Compound & Space group & System & Method & Result \\
\hline
trigonal RbMgCrCl$_{6}$ & #149 & opposite spins on successive (10$\bar{1}$1) layers & r2SCAN & maximum local spin moment 2.946 μB; energy referenced to the state obtained from a ferromagnetic (FM) initial guess 0.21 meV per Cr atom \\
CrSeBr & C2/m & spins parallel & HSE12 & maximum local spin moment 3.123 μB \\
cubic CuMn$_{2}$Se$_{4}$ & #227 & up-up-down-down magnetic structure & OFR2 & maximum local spin moment 3.066 μB; relative total energy (ferromagnetic start = 0) 3.964 meV per Mn atom \\
orthorhombic Mg$_{2}$VO$_{3}$ & #71 & - & HSE06 & maximum local spin moment 2.579 μB \\